Simulation summary

| formula | symmetry | system | theory | remark | result |
|---|---|---|---|---|---|
| polar orthorhombic (Pca21) Hf0.5Zr0.5O2 with Mg on 3.12% of the cation sites and compensating vacancies on 1.56% of the O sites | - | (111) film at -2% biaxial strain, one quasi-random Zr16Hf15MgO63 cell, uniform polarization reversal with the polar and spacer layers swapping roles | r2SCAN+rVV10 | - | average anion displacement relative to the cations 0.568 Å; effective charge of an anion over its travel -1.96 e |
| nitrogen incorporated in place of oxygen in an amorphous Ga-Zn-O network (Ga-to-Zn ratio of 1 to 5) | - | threefold O site in the pristine host, with Ga at 1.81 Å and Zn at 1.86 and 1.92 Å | DD-PBE0 | a learned potential made the glass; not checked against measurements, and a related check on crystals missed; a single hole may be bound too weakly; one site in one model; includes a lasting rearrangement of the glass | effective U of the defect -0.03 eV |
| a-In-Zn-O (cation ratio In:Zn = 1:1) | - | O atom (bonded to 3 In; to 2 In and 2 Zn without the defect; 2.15 Å from the defect) at an O vacancy (charge +2; the missing O was bonded to 2 In and 1 Zn; nearest metals In at 2.0 Å, In at 2.1 Å, Zn at 2.8 Å, Zn at 3.3 Å and Zn at 3.5 Å) | HSE06 on r2SCAN geometries | such values missed their lab check; a learned potential made the glass | NQCC C_Q for ¹⁷O 6.48 MHz |
| monoclinic hafnium oxide | - | Ag_i center, charge state +3 | r²SCAN | - | net Bader charge of one oxygen atom located 3.4 Å from the centre of the defect -1.35 e; ⟨q_Bader⟩ over 2 O atoms at 4.2 Å from the defect centre -1.33 e |
| 4H-silicon carbide | No. 186 | V_C–Cl_C, h-site C next to h-site C, N↑ − N↓ equivalent to 1 μB with defect charge 0 and 0 μB with defect charge -1 | r²SCAN | such energies were too low in their lab check | vertical photoionization energy for electron emission from charge state -1 0.71 eV; vertical photoluminescence energy for hole capture at charge -1 1.90 eV |
| [Nb(C4H4O6)(OH)3(H2O)] (solvent: water) | - | distorted octahedral, singlet, ligand bound by 1 alcohol O and 1 carboxyl O, protonated at alcohol O and carboxyl O; ligand, in any protonation state: L-tartrate | ωB97M-V/SMD//B3LYP-D4 with no outer waters | - | q_IAO(Nb) 1.90 e; intrinsic atomic orbital charge on the L-tartrate ligand -0.98 e; average intrinsic atomic orbital (IAO) charge per OH ligand -0.34 e; q_IAO(H2O ligand) 0.10 e; IAO charge on the most positive H 0.436 e |
| Ti + As system (two neutral atoms in free space) | - | most stable electronic state found within the spin-unrestricted approach | scalar-relativistic Hartree-Fock | unlike r2SCAN's | net unpaired electron count at an internuclear distance of 1.8 Å 3 |
| pristine wurtzite ZnO(10-10) | - | ligand transfer O* + SF4 → O-SF3* + F*, which hands F to a top Zn atom (originally bonded to 3 O), 1.34 nm² supercell | r2SCAN+rVV10 | - | qTS(Zn) of the reacting atom (Bader) 1.29 e; qTS(O) of the reacting atom (Bader) -1.18 e; qTS(S) of the reacting atom (Bader) 2.43 e; qTS(F) of the reacting atom (Bader) -0.72 e |
| α-cristobalite SiO2(101) with 4.9 single silanols per nm² | - | O atom (in Cl3H2HfO3Sn; bonded to Sn and Hf; accepting an H bond from O) of the adsorbed product of the step Sn-O-H* + HfCl4 → Sn-O-HfCl3* + HCl (earlier: SnCl4 binds at O-H and loses Cl as HCl, then H2O replaces the grafted group's Cl with OH, releasing HCl (three times)), coverage 0.61 per nm² | PBEsol ΔSCF on r2SCAN+rVV10 geometries | not checked against measurements; the product may have lower forms | ΔEB(O 1s) relative to O bound to 2 H in H2O(g) -3.08 eV |
| wurtzite GaN | P63mc | vacancy of Ga, charge -1, spin 1, about Cs symmetry, nucleus: Ga with 4 N at 1.92 to 1.95 Å, 1.93 Å from the atom with the most spin, mean of 2 alike | DD-PBE0 on HSE06 geometries | - | Voronoi spin population of the atom -0.002 electrons |
| gaseous Ti(C5Me5)(OMe) | - | name: methoxo(pentamethylcyclopentadienyl)titanium | ωB97X-D3(BJ) | - | net atomic charge of titanium in the Hirshfeld scheme 0.32 e; Hirshfeld charge on the pentamethylcyclopentadienyl ligand -0.06 e; Hirshfeld fragment charge of CH3O -0.27 e; Hirshfeld atomic spin population of titanium 1.78; Hirshfeld spin population on the pentamethylcyclopentadienyl ligand 0.19; Hirshfeld spin population of the methoxide ligand 0.03 |
| amorphous In-Ga-Zn-O (In:Ga:Zn = 10:1:1) | - | O atom (bonded to 3 In and 1 Zn; 2.79 Å from the defect) at interstitial H (charge -1; as H on metal; nearest metals In at 1.9 Å, In at 1.9 Å, In at 2.4 Å, Zn at 2.7 Å and In at 3.0 Å) | r²SCAN | not checked against measurements; a learned potential made the glass; usually not the lowest form at this charge; without the cell's charged background, about 0.2 eV higher per unit of positive charge; with the core hole its sign may differ | O 1s binding energy shift without final-state effects, relative to the O average in the defect-free film -0.30 eV; change in the atom's initial-state O 1s binding energy on introducing the defect 0.00 eV |
| m-HfO2 (space group P21/c) with substitutional Y at 6.25% and Si at 3.12% of cation sites plus charge-compensating vacancies at 1.56% of O sites | - | relaxed lattice parameters and positions (zero stress), one Hf29Y2SiO63 SQS, no configurational averaging | r2SCAN+rVV10 | - | crystallographic density 9.565 g/cc; effective infrared-active mode frequency 341 cm-1 |
| bare W(110) surface | - | reaction thiophene → C4H4S* (with its ring open), surface cell area 1.13 nm² | r2SCAN+rVV10 | this method missed its lab check on barriers; the saddle may be that of another motion | activation barrier from the adsorbed state 0.08 eV; transition-state energy relative to the separated reactants -3.00 eV |
| amorphous MoO3 with an OH density of 4.1 nm⁻², as a model of native Mo oxide | - | dichlorobis(cyclopentadienyl)hafnium adsorbed, surface cell area 1.46 nm² | optB88-vdW//r2SCAN+rVV10 | not checked against measurements; one patch of a glass that a learned potential made | non-dissociative adsorption energy (negative if bound) -1.17 eV |
| a-In-Zn-O (cation ratio In:Zn = 5:1) | - | O atom (bonded to 4 In; 3.64 Å from the defect) at interstitial H (charge -1; as a hydroxyl; nearest metals In at 2.4 Å, In at 2.6 Å, In at 2.6 Å, In at 2.9 Å and In at 3.0 Å) | LAK on r2SCAN geometries | such values missed their lab check; a learned potential made the glass; it may ionize in a larger cell; metals trap two of the electrons, and in HSE06 such forms are almost never as stable as charge +1; includes a lasting rearrangement of the glass; the sign means little, as η is near 1 | NQCC C_Q for ¹⁷O 2.34 MHz |
| free-standing α-Al2O3(01-12) thin film (corundum, R-3c, 8 cation layers) | - | indexed on a 4.8 × 4.8 × 13.0 Å cell, 2×2 cell, bare, doped with 1 Y for Al per 97 Å² cell, dopants in the middle layers | r2SCAN+rVV10 | not checked against measurements | average effective coordination number (ECN) of yttrium atoms 5.4; mean Y–ligand bond length 2.137 Å; ⟨q_Bader⟩ of Y 2.18 e; mean Δ(bond vector) far from dopants 0.02 Å |
| gaseous WCl2(NH2)⁻ | - | triplet, anion of: amidodichlorotungsten | B2GP-PLYP-D3(BJ)//ωB97X-D3(BJ) | the singlet is spin-contaminated, so the true gap is probably about twice this; a ground state's spin is unsure | ΔE(triplet → singlet) excluding zero-point energy 0.37 eV |
| the gas-phase ion-pair formation e⁻ + ReOCl2 → ReOCl⁺ + Cl⁻ + e⁻ | - | - | B2GP-PLYP-D3(BJ)//ωB97X-D3(BJ) | not checked against measurements | thermodynamic energy threshold E_thr at 0 K 9.94 eV |
| otherwise clean Si0.5Ge0.5(001)-(2×1) strained to the Si lattice constant (−2.0%) | - | reaction H* + H* → H2(g) (recombinative desorption) at the two atoms of one dimer (Si-H and Si-H), 2.36 nm² supercell | transition-state theory on RPBE//r2SCAN+rVV10 | r2SCAN+rVV10 missed its lab check on barriers; one random arrangement of the alloy | log₁₀ of the first-order rate constant for barrier crossing at 400 °C, in s⁻¹ -3.2; log₁₀ of the first-order rate constant for barrier crossing at 600 °C, in s⁻¹ 0.6; log₁₀ of the first-order rate constant for barrier crossing at 800 °C, in s⁻¹ 3.1; log₁₀ of the first-order rate constant for barrier crossing at 1000 °C, in s⁻¹ 4.7 |
| a-In-Zn-O (cation ratio In:Zn = 1:3) | - | Zn atom (bonded to 4 O; 3.05 Å from the defect) at interstitial H (charge -1; as H on metal; nearest metals Zn at 1.7 Å, Zn at 1.8 Å, Zn at 2.5 Å, Zn at 2.6 Å and Zn at 3.0 Å) | HSE06 on r2SCAN geometries | such values missed their lab check; a learned potential made the glass; usually not the lowest form at this charge; includes a lasting rearrangement of the glass | ⁶⁷Zn quadrupole coupling constant (C_Q) 27.2 MHz |
| cleavage of the Si–O bond by aqueous HF2⁻ in the Si(OH)F2-OSiH3 cluster model of SiO2 | - | no further explicit waters, etchant at 1 mol/L, associative path | r2SCAN-D4/SMD//B3LYP-D4 | this method missed its lab check; the change with temperature is unreliable; with so few waters the separated reactants lie too high, so the etchant seems too reactive | common logarithm of the transition-state theory (TST) rate per bond per second in 1 molar etchant at 80 °C 6.8 |
| w-aluminum nitride | - | O_N center, q = +1, defect density 1×10²⁰ cm⁻³, without phonon-carrier scattering, orientational average | r2SCAN + T-matrix and Boltzmann transport | this method missed its lab check on dopants that give free carriers | κ_lat at 300 K with the defects modeled as pure mass disorder 344 W/m-K |
| Pt adatom on single-layer 1T-SnS2 | - | adsorbate–surface reactions permitted | rev-vdW-DF2 | the same calculation in r2SCAN+rVV10 missed its lab check; it reacts with the surface, and a lower structure may well be missing; the program warned about an electronic state | atomic binding energy to the surface, referenced to the atom in vacuum (positive if bound) 5.06 eV |